Calculated properties

Calculations on O vacancy with 2 added H atoms near the amorphous HfO2/amorphous In3GaZn2O8 interface (d_int = 0.5 Å (in a-In3GaZn2O8, from interface #1)) with DFT (r2SCAN) (remark: one site in one model; a lower structure may be missing; not checked against measurements) yield a binding energy (positive if bound) relative to 2 separate atoms of interstitial H 6.3 Å into the amorphous In3GaZn2O8, Fermi level at mid-gap of amorphous In3GaZn2O8 of -1.26 eV.